First-principles data

rhombohedral PbSnSSe(112̄0) (R3m) (4.2-Å-thick slab) was studied in LDA, where its E_vac − E_CBM equals 3.51 eV.
Within PBEsol, Se substituting for N in rock-salt TiN (Fm-3m) (1 in 16) is found to have an electronic DOS in a window of about ±0.4 eV centered on the Fermi energy of 0.415 states/eV per atom.
An atomically thin sheet of monoclinic SnGeS₄ (P2/m) (1 monolayer) was studied in PBE+D3(BJ), where its heat of formation equals -0.34 eV atom⁻¹.
hexagonal Mn₃Pt (P6₃/mmc) was studied in r²SCAN, where its density of states at the Fermi level equals 0.449 states/eV per atom.
Within PBEsol, a neutral native F interstitial in tetragonal Li₄NF (I4₁/a) (supercell size: 24 atoms, reference: pure elements) is found to have a defect formation energy of -3.44 eV.
orthorhombic perovskite barium hafnium sulfide was studied in PBEsol, where its orientationally averaged effective hole mass (harmonic average) equals 0.335 m_e.
Substitutional Cl on the Se site (6-fold site) in monoclinic Gd₄TiO₄Se₄ (C2/m) (25% Cl-doped) was studied in PBEsol (remark: doubtful), where its cell spin magnetic moment equals 27.29 μ_B and its largest local spin magnetic moment μ_spin equals 6.736 μ_B.
Within PBE+D3(BJ), an atomically thin sheet of rhombohedral GaTe (gallium monotelluride) (R3m) (2 layers thick) is found to have a CBM effective mass of 0.27 m_e.